C dangling bond (backed by three Si, a C adatom over a second-layer C) near the interface of SiO2 on the polar faces of 4H-SiC (model 2), 0.5 Å into the amorphous SiO2 from interface 1, the Si face, (0001), of 4H-SiC against SiO2, total charge 0, reaction: C• + H2 → C-H + H | RPBE (remark: one path at one site in one model; the released atom ends up bonded, not free; the same calculation in HSE06 missed its lab check) | energy of the reaction-path starting point relative to the neutral dangling bond and H$_2$ at infinite separation 0.78 eV | TS energy referenced to the separated reactants, neutral dangling bond and gas-phase H$_2$ 0.93 eV | final-state energy relative to the isolated neutral dangling bond and gas-phase H$_2$ -1.63 eV